When MgFePt2 in P4/mmm, #123 (+1% biaxial (001) strain at constant perpendicular cell length) is calculated with r²SCAN+SOC, the density of electronic states g(E) within roughly 0.2 eV on either side of the Fermi level is 0.531 states/eV per atom, the largest local magnetic moment (spin contribution) is 3.372 Bohr magnetons and the largest orbital moment magnitude on any atom is 0.059 Bohr magnetons.
We ran HSE12s on Hf2N (dihafnium nitride) in R-3m, #166 and found that its density of electronic states g(E) within roughly 0.2 eV on either side of the Fermi level is 0.638 states/eV per atom and its average vF is 4.311 10⁵ m/s.
We ran DFT-PBEsol on Ti6PdSb2 in P-62m, #189 and found that its density of electronic states g(E) within roughly 0.2 eV on either side of the Fermi level is 0.801 states/eV per atom, its Hill-averaged shear modulus GH is 63.99 GPa, its VRH Young's modulus is 165.5 GPa, its elastic stiffness coefficient c11 is 222.9 GPa, its elastic stiffness coefficient c12 is 109.4 GPa and its elastic stiffness coefficient c13 is 92.61 GPa.
When Ti2VMoC4 in P2/m, #10 is calculated with LAK, the density of electronic states g(E) within roughly 0.2 eV on either side of the Fermi level is 0.377 states/eV per atom.
We ran DFT-r2SCAN on LaRuSn in P4/nmm, #129 and found that its density of electronic states g(E) within roughly 0.2 eV on either side of the Fermi level is 0.947 states/eV per atom, its polarization-averaged intraband plasma energy is 2.707 eV, its basal-plane Drude plasma energy ħω_p is 2.668 eV, its Drude ħω_p (c-axis component) is 2.783 eV, its direction-averaged resistivity scaling figure of merit (ρ0λ) is 16.79 10⁻¹⁶ Ω m² and its resistivity–mean free path product in the basal plane is 16.32 10⁻¹⁶ Ω m².
We ran WC on A15 Cr3Ge (-4.5% biaxial (111) strain at constant perpendicular cell length) and found that its density of electronic states g(E) within roughly 0.2 eV on either side of the Fermi level is 0.676 states/eV per atom.
When Zn2InSb2 in P-3m1 is calculated with OFR2, the density of electronic states g(E) within roughly 0.2 eV on either side of the Fermi level is 0.318 states/eV per atom.
We ran optB88-vdW on Pt2Ni3 in R-3m, #166 and found that its density of electronic states g(E) within roughly 0.2 eV on either side of the Fermi level is 1.509 states/eV per atom, its near-EF spin polarization is -67.13 % and its largest local magnetic moment (spin contribution) is 0.698 Bohr magnetons.
We ran DFT-PBEsol on V2Co3 in I4/mmm, #139 (pressure: 16 GPa) and found that its density of electronic states g(E) within roughly 0.2 eV on either side of the Fermi level is 0.955 states/eV per atom, its near-EF spin polarization is -18.99 % and its largest local magnetic moment (spin contribution) is 1.049 Bohr magnetons.
When AuIn2Sn2Sb in R-3m, #166 is calculated with DFT-HSE06 (remark: doubtful), the density of electronic states g(E) within roughly 0.2 eV on either side of the Fermi level is 0.365 states/eV per atom.
We ran DFT-PBEsol on Ba2Al6BiSb in Amm2, #38 and found that its density of electronic states g(E) within roughly 0.2 eV on either side of the Fermi level is 0.365 states/eV per atom.
When MgAuGa in F-43m, #216 is calculated with MS2, the density of electronic states g(E) within roughly 0.2 eV on either side of the Fermi level is 0.381 states/eV per atom and the average vF is 10.51 10⁵ m/s.
We ran MS-PBEl on ordered Hf0.25Ti0.75N in Pmmm, #47 and found that its density of electronic states g(E) within roughly 0.2 eV on either side of the Fermi level is 0.377 states/eV per atom.
When Hf3NbCN2 in I4mm is calculated with AM05, the density of electronic states g(E) within roughly 0.2 eV on either side of the Fermi level is 0.362 states/eV per atom.
When Sc4Al2CN in P-3m1, #164 (in the Sc4Ga2CN lattice) is calculated with mBEEF, the density of electronic states g(E) within roughly 0.2 eV on either side of the Fermi level is 0.412 states/eV per atom.
When Zr2SbS in R3m, #160 is calculated with OFR2, the density of electronic states g(E) within roughly 0.2 eV on either side of the Fermi level is 0.585 states/eV per atom and the average vF is 4.863 10⁵ m/s.